Computed values

We ran G0W0@ωB97X-D3(BJ)//ωB97X-D3(BJ) on gaseous Fe(dmbd)(CO)2 (name: dicarbonyl(2,3-dimethylbutadiene)iron) (remark: not checked against measurements; a ground state's spin is unsure) and found that its binding energy of occupied level 31 counted down from the HOMO, degenerate levels counted once is 22.7 eV, its binding energy of occupied level 32 counted down from the HOMO, degenerate levels counted once is 23.9 eV, its binding energy of occupied level 33 counted down from the HOMO, degenerate levels counted once is 26.1 eV and its binding energy of occupied level 34 counted down from the HOMO, degenerate levels counted once is 34.7 eV.